First-principles data

Within r²SCAN+rVV10, a ferroelectric Pca2_1 Hf0.5Zr0.5O2(001) film sandwiched between Ti-terminated TiN(111) electrodes under short-circuit conditions (8 cation planes thick, ordered alloy, rock-salt TiN strained to fit the film, abrupt single-domain model, polarization counted from cubic fluorite, with Hf in place of all the outermost cations at its top interface, polarized away from the top interface, planes counted from the interface that the polarization points away from) (remark: not checked against measurements; the film became distorted at an interface) is found to have a layer-projected DOS at the Fermi energy, cation layer 1 of 0.20 per eV per cation, a layer-projected DOS at the Fermi energy, cation layer 2 of 0.013 per eV per cation, a layer-projected DOS at the Fermi energy, cation layer 3 of 0.0016 per eV per cation, a layer-projected DOS at the Fermi energy, cation layer 4 of 0.00036 per eV per cation, a layer-projected DOS at the Fermi energy, cation layer 5 of 0.0016 per eV per cation and a layer-projected DOS at the Fermi energy, cation layer 6 of 0.019 per eV per cation. Within r²SCAN, an O atom (bonded to 1 In and 3 Zn; 3.91 Å from the defect) at interstitial H (charge +1; as a hydroxyl; nearest metals Zn at 2.3 Å, Zn at 2.4 Å, Zn at 2.6 Å, Zn at 2.7 Å and Zn at 2.8 Å) in In-Zn-O in the amorphous phase (In:Zn at. ratio 1:5) (remark: not checked against measurements; a learned potential made the glass; includes a lasting rearrangement of the glass; without the cell's charged background, about 0.2 eV higher per unit of positive charge; with the core hole its sign may differ) is found to have an O 1s XPS binding energy shift (initial-state approximation) referenced to the mean of all O sites in the defect-free film of 0.09 eV and an O 1s binding energy shift in the initial-state approximation, relative to the same atom without the defect of 0.01 eV.